Simulation summary

* tetragonal CaCoPtGe2 (I-4m2): r2SCAN mean Bader charge (Ca) 1.43 e, mean Bader charge (Co) 0.03 e, mean Bader charge (Pt) -1.13 e, mean Bader charge (Ge) -0.16 e
* orthorhombic Na4SiSe4 (Pnma): r2SCAN+rVV10 electrons per atom (filled shells, Si 3p) 2.3, electrons per atom (filled shells, Se 4p) 4.9, band centre from the valence band top (filled shells, Se 4p) -1.54 eV
* tetragonal Zr2CuAl8 (P4/mmm): r2SCAN elastic constant (C11) 186 GPa, elastic constant (C12) 43.8 GPa, elastic constant (C13) 85.8 GPa, elastic constant (C33) 158 GPa, elastic constant (C44) 66.6 GPa, elastic constant (C66) 75.7 GPa
* cubic Rb4CaZn3F12 (Im-3m): r2SCAN nearest neighbours (Zn–F) 1.98 Å, nearest neighbours (Ca–F) 2.21 Å, nearest neighbours (Rb–F) 2.96 Å